LAK on r2SCAN geometries gives an O atom (bonded to 2 In and 2 Zn at 2.05 to 2.14 Å) in underdense amorphous InGaZnO4 of density 5.53 g/cm³ (quenched sample no. 6, free of defects) (remark: such values missed their lab check; a learned potential made the glass) an oxygen-17 quadrupolar coupling C_Q of -2.85 MHz.